When SnBi₄O₇ (P3̄m1, trigonal) is calculated with rVV10, the lowest optical-branch frequency at the BZ center (negative for an imaginary mode) is -140.6 1/cm.

When Nb₂Pt (I4/mcm, tetragonal) is calculated with r2SCAN+rVV10, the near-Fermi-level density of states (DOS, window half-width ≈ 0.2 eV) is 0.854 states/eV per atom.

We ran RPA@r2SCAN on Al₄N₃P (Cm, monoclinic) and found that its formation energy is -1.16 eV atom⁻¹.

We ran PET-OMat-S (machine-learned potential) on C4VMo7 (P3m1) and found that its formation energy is -0.19 eV atom⁻¹.